At the revPBE level, InGa2Al3P6 [Cm] (remark: doubtful: it includes the strain energy of another functional's geometry) shows an alloy formation enthalpy from the R3m parent compounds GaAlP2 and InAlP2 of -0.655 meV per atom.